Simulation summary

We ran r2SCAN on HSE06 geometries on the As–vacancy pair in diamond cubic Si [Fd-3m] (charge 0, spin 1/2, about Cs symmetry, nucleus: Si with 4 Si at 2.36 Å, 5.91 Å from the atom with the most spin) and found that its N↑ − N↓ in the atom's Voronoi cell is 0.016 electrons.